First-principles data

formula, case, theory, result
B3-type Zn0.67Mg0.33O:Sc with cation-site occupancies of 12.5% Sc and 6.25% compensating vacancies, "stress-free, one quasi-random Zn23Mg16Sc6O48 cell", r2SCAN+rVV10, mean Bader charge on Zn atoms 1.26 e; mean Bader charge on Mg atoms 1.73 e; mean Bader charge on Sc atoms 2.02 e; mean Bader charge on O atoms -1.43 e
B3-type ZnO:Ga with cation-site occupancies of 4.17% Ga and 2.08% compensating vacancies, "stress-free, one quasi-random Zn45Ga2O48 cell", r2SCAN+rVV10, mean Bader charge on Zn atoms 1.28 e; mean Bader charge on Ga atoms 1.90 e; mean Bader charge on O atoms -1.28 e
"Hf0.5Zr0.5O2:Zn (Pca2₁, 3.12% cation-site substitution, 1.56% of O sites vacant for charge balance)", "clamped to the polar phase's (111) plane at 0% biaxial strain, in its own lowest orientation, one quasi-random Zr16Hf15ZnO63 cell", r2SCAN+rVV10, mean Bader charge on Zn atoms 1.37 e; mean Bader charge on Hf atoms 2.73 e; mean Bader charge on Zr atoms 2.69 e; mean Bader charge on O atoms -1.35 e
B3-type ZnO:Hf with cation-site occupancies of 2.08% Hf and 2.08% compensating vacancies, "stress-free, one quasi-random Zn46HfO48 cell", r2SCAN+rVV10, mean Bader charge on Zn atoms 1.28 e; mean Bader charge on Hf atoms 2.54 e; mean Bader charge on O atoms -1.28 e